single Ru interstitial in H-free a-SiOC containing 9% C, E$_F$ − E$_{VBM}$ = E$_g$/2 by r2SCAN (remark: not checked against measurements; the glass is a bond-switching model) → minimum-energy charge state q 0.00 e
Y dissolved interstitially in low-k organosilicate glass (SiCOH) with two CH3 groups for every three Si, E$_F$ − E$_{VBM}$ = E$_g$/2 by DD-PBE0 on r²SCAN geometries (remark: not checked against measurements; the glass is a bond-switching model; a higher charge may be more stable) → minimum-energy charge state q 1 e
excess Al atom in non-crystalline La$_2$O$_3$, E$_F$ − E$_{VBM}$ = E$_g$/2 by r²SCAN+rVV10 on r²SCAN geometries (remark: not checked against measurements; a learned potential made the glass) → minimum-energy charge state q 3 e
Rb dissolved interstitially in a-SiCN:H with 39% H, E$_F$ − E$_{VBM}$ = E$_g$/2 by DD-PBE0 on r²SCAN geometries (remark: not checked against measurements; the glass is a bond-switching model) → minimum-energy charge state q 1 e
an extra Ru atom in amorphous Al3O3N, Fermi level at mid-gap by r2SCAN (remark: not checked against measurements; a learned potential made the glass) → minimum-energy charge state q 1 e
excess Li atom in non-crystalline InGaZnO$_4$, E$_F$ − E$_{VBM}$ = E$_g$/2 by DD-PBE0 on r²SCAN geometries (remark: not checked against measurements; a learned potential made the glass) → minimum-energy charge state q 1 e
an extra V atom in amorphous SiO2, Fermi level at mid-gap by r²SCAN+rVV10 on r²SCAN geometries (remark: not checked against measurements; a learned potential made the glass) → minimum-energy charge state q 1 e
single Bi impurity atom in fluorosilicate glass (FSG) (SiOF) with 7% F, E$_F$ − E$_{VBM}$ = E$_g$/2 by r²SCAN+rVV10 on r²SCAN geometries (remark: not checked against measurements; the glass is a bond-switching model) → minimum-energy charge state q 0.00 e
interstitial Ca in amorphous SiBCN containing 8% H, E$_F$ − E$_{VBM}$ = E$_g$/2 by DD-PBE0 on r²SCAN geometries (remark: not checked against measurements; the glass is a bond-switching model; no lower charge was tried; the guest binds to a flaw of the glass in some cells) → minimum-energy charge state q 0.00 e
excess Sc atom in non-crystalline Al$_2$O$_3$, E$_F$ − E$_{VBM}$ = E$_g$/2 by DD-PBE0 on r²SCAN geometries (remark: not checked against measurements; a learned potential made the glass) → minimum-energy charge state q 3 e
an extra Na atom in hydrogenated amorphous silicon nitride (SiN:H) with 20% H, Fermi level at mid-gap by r2SCAN (remark: not checked against measurements; the glass is a bond-switching model; the guest binds to a flaw of the glass in some cells) → minimum-energy charge state q 1 e
an extra Mg atom in densified amorphous SiO2, Fermi level at mid-gap by HSE06 on r²SCAN geometries (remark: not checked against measurements; the glass is a bond-switching model) → minimum-energy charge state q 2 e
excess Mo atom in non-crystalline Ga$_2$O$_3$, E$_F$ − E$_{VBM}$ = E$_g$/2 by PBEsol on r²SCAN geometries (remark: not checked against measurements; a learned potential made the glass; a higher charge may be more stable) → minimum-energy charge state q 4 e
Co dissolved interstitially in low-k organosilicate glass (SiCOH) with two CH3 groups for every three Si, E$_F$ − E$_{VBM}$ = E$_g$/2 by r²SCAN+rVV10 on r²SCAN geometries (remark: not checked against measurements; the glass is a bond-switching model; a higher charge may be more stable) → minimum-energy charge state q 1 e
gallium arsenide GaAs in F$\bar{4}$3m, no. 216, oxygen on the arsenic sublattice at the As-core 90° Shockley partial dislocation, Burgers vector 1/6⟨112⟩, line along ⟨110⟩, glide plane (111), core structure: glide set, with the double-period reconstruction, one defect per 16.0 Å of line by HSE06 on r²SCAN geometries (remark: not checked against measurements) → thermodynamically stable defect charge state at the core, midgap Fermi level -1 e, most stable charge state in the bulk with the Fermi level at mid-gap 1 e, bulk defect level (+1/-1) above E$_v$ 0.96 eV
excess Mg atom in non-crystalline Al$_3$O$_3$N, E$_F$ − E$_{VBM}$ = E$_g$/2 by r2SCAN (remark: not checked against measurements; a learned potential made the glass) → minimum-energy charge state q 2 e
excess Al atom in non-crystalline SnO$_2$, E$_F$ − E$_{VBM}$ = E$_g$/2 by r2SCAN (remark: not checked against measurements; a learned potential made the glass) → minimum-energy charge state q 3 e
an extra Ru atom in amorphous Y2Si2O7, Fermi level at mid-gap by HSE06 on r²SCAN geometries (remark: not checked against measurements; a learned potential made the glass) → minimum-energy charge state q 2 e
Si in Fd$\bar{3}$m, no. 227, Mg interstitial at the Lomer dislocation, Burgers vector 1/2⟨110⟩, line along ⟨110⟩, glide plane (001), core structure: 5/7 ring, one defect per 15.4 Å of line by HSE06 on r²SCAN geometries (remark: not checked against measurements; the crystal between the cell's cores is strongly sheared) → thermodynamically stable defect charge state at the core, midgap Fermi level 1 e, most stable charge state in the bulk with the Fermi level at mid-gap 2 e, ε(+2/+1) − E$_{VBM}$,bulk at the core 0.41 eV, ε(+1/0) − E$_{VBM}$,bulk at the core 0.72 eV, bulk defect level (+2/+1) above E$_v$ 0.92 eV
aluminum nitride AlN in P6$_3$mc, no. 186, vacancy on the N sublattice near the core of the pure-screw threading dislocation with b = [0001], pure screw, b = [0001] along its own line, minimum-energy core found, single defect in a cell 10.0 Å long along the line by HSE06 on r²SCAN geometries (remark: not checked against measurements) → thermodynamically stable defect charge state at the core, midgap Fermi level 1 e, most stable charge state in the bulk with the Fermi level at mid-gap 1 e, ε(+1/0) − E$_{VBM}$,bulk at the core 3.30 eV, ε(0/-1) − E$_{VBM}$,bulk at the core 3.34 eV, bulk defect level (+3/+2) above E$_v$ 0.79 eV, bulk defect level (+2/+1) above E$_v$ 0.89 eV
extra Zn atom in porous organosilicate dielectric (SiCOH) with 2 CH3 : 3 Si, E$_F$ − E$_{VBM}$ = E$_g$/2 by r²SCAN+rVV10 on r²SCAN geometries (remark: not checked against measurements; the glass is a bond-switching model; no lower charge was tried) → minimum-energy charge state q 0.00 e
an extra Mg atom in amorphous Ta2O5, Fermi level at mid-gap by DD-PBE0 on r²SCAN geometries (remark: not checked against measurements; a learned potential made the glass) → minimum-energy charge state q 2 e
isolated Al atom dissolved in compacted a-SiO$_2$, E$_F$ − E$_{VBM}$ = E$_g$/2 by HSE06 on r²SCAN geometries (remark: not checked against measurements; the glass is a bond-switching model) → minimum-energy charge state q 1 e
excess Cu atom in non-crystalline ZrSiO$_4$, E$_F$ − E$_{VBM}$ = E$_g$/2 by DD-PBE0 on r²SCAN geometries (remark: not checked against measurements; a learned potential made the glass) → minimum-energy charge state q 1 e